Calculated properties

Task: estimate the rev-vdW-DF2 result for CH2 adsorbed on Ru(0001) precovered with 1.3 PhEt per nm² (1.59 nm² cell, PhEt: ethylbenzene).
Answer: Bader charge on the adsorbate (net) -0.49 e, adsorbate-induced work function change -0.10 eV and highest harmonic wavenumber of the adsorbate 2936 cm^-1

Task: estimate the DD-PBE0 on HSE06 geometries result for Sn on the Si site neighboring Mg on the Si site (Sn_Si–Mg_Si) in α-quartz silicon dioxide (charge -1, spin 1/2, about C1 symmetry, nucleus: O with 1 Si at 1.60 Å and 1 Mg at 1.91 Å, 2.31 Å from the atom with the most spin) (remark: HSE06, which gave the structure, may spread the hole too far).
Answer: ¹⁷O A_iso -76.4 MHz, electron–nuclear dipolar coupling constant T for ¹⁷O (A∥ = A_iso + 2T) -44.7 MHz, CQ(¹⁷O) -3.72 MHz and local spin population from Voronoi analysis 0.263 electrons

Q: What does r2SCAN meta-GGA give for an O atom (bonded to 1 In and 2 Zn; to 2 In and 2 Zn without the defect; 3.78 Å from the defect) at an O vacancy holding two H (charge +2; as one H on metal and a hydroxyl; the missing O was bonded to 3 In and 1 Zn; nearest metals Zn at 1.9 Å, In at 2.1 Å, In at 2.2 Å, Ga at 3.7 Å and In at 3.8 Å) in amorphous oxide with a metal composition of In:Ga:Zn = 2:1:2 (remark: such values missed their lab check; a learned potential made the glass; the sign means little, as η is near 1)?
A: The C_Q(¹⁷O) is -3.49 MHz and the quadrupolar asymmetry parameter ηQ is 0.93.

Q: What does rev-vdW-DF2 give for Al(dmap)I2 adsorbed on Al/Cu-terminated θ-CuAl2(101) (dmap: 1-dimethylamino-2-propoxide) (remark: this method missed its lab check; some starts fell apart, so it may be short-lived)?
A: The Ead (negative = bound) is -1.50 eV and the formation energy relative to Al(s), CH₄(g), H₂O(g), NH₃(g), HI(g) and H₂(g) is -0.71 eV.

Task: estimate the DD-PBE0 on HSE06 geometries result for Nb on the Hf site neighboring In on the Hf site (Nb_Hf–In_Hf) in baddeleyite-type hafnium dioxide (charge -1, spin 1/2, about C1 symmetry, nucleus: Hf with 7 O at 2.04 to 2.24 Å, 4.05 Å from the atom with the most spin) (remark: hardly checked against measurements for such a metal; the isotropic part lacks core polarization).
Answer: isotropic hyperfine coupling constant of ¹⁷⁷Hf 4.92 MHz and ¹⁷⁷Hf anisotropic hyperfine parameter b (A∥ = a + 2b) 0.51 MHz

Task: estimate the rev-vdW-DF2 on r2SCAN+rVV10 geometries result for one Re atom on free-standing monolayer 1T-ZrS2 with one S vacancy in the upper face (remark: not checked against measurements; a trap on the path costs more to leave).
Answer: Ea for penetration of the sheet from above, from the landing site 1.15 eV and Ea for penetration of the sheet from below, from the landing site 1.89 eV

Q: What does ωB97M-V/SMD//B3LYP-D4 give for the aqueous-phase reaction Si(CH₂CH₂CF₃)(OH)₂-OSiH₃ + H₃PO₄ breaking the Si-O bond (cluster model of a low-k film or silane monolayer) (3 additional explicit water molecules, 1 M etchant, associative mechanism) (remark: this method missed its lab check)?
A: The electronic energy of the entrance-channel complex relative to the separated-reactant asymptote is -53.1 kJ/mol, the electronic energy ΔE of transition state 1 (2 hydrogen transfers and Si–O bond formation) referenced to the free reactants is 9.1 kJ/mol, the electronic energy of the adduct intermediate relative to the separated reactants is -6.1 kJ/mol, the relative electronic energy of TS2 (Si-O scission, separated reactants as zero) is -6.0 kJ/mol and the electronic energy of the product complex relative to the isolated reactants is -43.0 kJ/mol.

Q: What does DD-r2SCAN give for an As-site vacancy neighboring Zn on the Ga site (V_As–Zn_Ga) in gallium(III) arsenide (spin magnetic moments of 1 and 0 μB in charge states +1 and 0, respectively, metastable in charge state 0) (remark: one charge is never the lowest (negative U); other motions may carry the capture; one vibration describes it poorly; from an extrapolated curve; such barriers missed their lab check, and real ones can be far lower)?
A: The Marcus barrier for electron capture in charge state +1 is 0.11 eV.

Q: What does DD-PBE0 on HSE06 geometries give for Sc on Al's site next to Ti on Al's site in wurtzite AlN in P63mc (charge -1, spin 1, about Cs symmetry, nucleus: Al with 4 N at 1.84 to 1.90 Å, 3.18 Å from the atom with the most spin, mean of 2 alike)?
A: The ²⁷Al quadrupolar coupling constant is -3.66 MHz and the local spin population from Voronoi analysis is 0.008 electrons.

Q: What does PBEsol on HSE06 geometries give for Zr on La's site next to interstitial H in hexagonal La2O3 in P-3m1 (charge +1, spin 1/2, about C1 symmetry, nucleus: La with 7 O at 2.33 to 2.94 Å and 1 H at 2.71 Å, 2.71 Å from the atom with the most spin) (remark: this charge is never the stable one)?
A: The local spin population from Voronoi analysis is 0.041 electrons.

Q: What does DD-PBE0 on HSE06 geometries give for Os on the In site (Os_In) in bixbyite indium sesquioxide (charge +3, spin 1, on the In site with 6 O at a mean 2.19 Å, about C2 symmetry, nucleus: O with 1 Os at 1.87 Å and 3 In at 2.34 to 2.43 Å, 1.87 Å from the atom with the most spin, mean of 2 alike)?
A: The ¹⁷O A_iso is -6.53 MHz, the electron–nuclear dipolar coupling constant T for ¹⁷O (A∥ = A_iso + 2T) is 6.09 MHz, the CQ(¹⁷O) is 3.91 MHz and the local spin population from Voronoi analysis is 0.141 electrons.

Task: estimate the HSE06 hybrid DFT result for Fe on Ga's site next to Zn on Ga's site in β-Ga2O3 in C2/m (charge 0, spin 2, on the Ga site with 4 O at a mean 1.84 Å and the Ga site with 6 O at a mean 2.00 Å, about C1 symmetry, nucleus: O with 3 Ga at 1.86 to 2.06 Å and 1 Fe at 2.13 Å, 2.13 Å from the atom with the most spin).
Answer: site-projected net spin of p character (PAW sphere) 0.048 electrons

Task: estimate the r2SCAN+rVV10 result for the band of the antisymmetric W-O stretch of O bonded to Mo and two W (one mode per cell) at the reacting site before the step MoO2Cl* → MoO2* + Cl* (earlier: MoO2Cl2 dissociates at its bond to Cl) on pristine W(110) (in-plane cell area of 1.1 nm²) (remark: not checked against measurements; other bonds also changed, which the equation doesn't show).
Answer: integrated IR absorption intensity per cell, polarised along the surface normal 1.1 km/mol

Q: What does HSE06 + transition-state theory with r2SCAN prefactors give for interstitial H in amorphous In-Mg-Zn-O with an In:Mg:Zn atomic ratio of 3:1:2 (mean of the values at the individual sites) (remark: a learned potential made the glass; not checked against measurements; in r2SCAN it would probably ionise first at some sites)?
A: The order of magnitude (log10) of the per-second rate of the lowest-barrier H hop among the metals at 100 °C, charge state -1 is 3.7, the order of magnitude (log10) of the per-second rate of the lowest-barrier H hop among the metals at 250 °C, charge state -1 is 6.5 and the order of magnitude (log10) of the per-second rate of the lowest-barrier H hop among the metals at 400 °C, charge state -1 is 8.1.

Q: What does r2SCAN ΔSCF on r2SCAN+rVV10 geometries give for a C atom (in C5HCuF6O2; bonded to 3 F and C; one of 2 alike) of the adsorbed product of the step Si-H* + Cu(hfac)2 → Si-Cu(hfac)* + Hhfac on Si(100)-(2×1):H with H–Si–Si–H dimers (adsorption density 0.85 nm⁻²) (remark: not checked against measurements; the product may have lower forms)?
A: The C 1s core-level shift with respect to C bound to 4 H atoms in gaseous CH₄ is 5.94 eV, the C 1s CLS in the initial-state approximation, relative to C bonded to 4 H in an isolated CH₄ molecule is 7.45 eV and the final-state contribution to the C 1s core-level shift relative to C bonded to 4 H in gas-phase CH₄ is -1.51 eV.

Task: estimate the LAK on r2SCAN geometries result for bulk AlSb (F-43m) in which C substitutes for 6.25% of the Al (N_C = 1.1×10²¹ cm⁻³) (regular array of uncharged dopant atoms, r2SCAN+rVV10-optimized cell of the undoped host, spin-orbit effects omitted) (remark: not checked against measurements).
Answer: fraction of the conduction band edge state on carbon 5.5 % and exchange splitting of the conduction band minimum (minority minus majority spin) 0.054 eV